{"compound": "trigonal InGaAsP (11-20) surface", "space_group": "#156", "system": "slab thickness = 6.2 Å", "method": "PBEsol", "remark": "doubtful: it includes the strain energy of another functional's geometry", "surface energy [J/m2]": 0.67}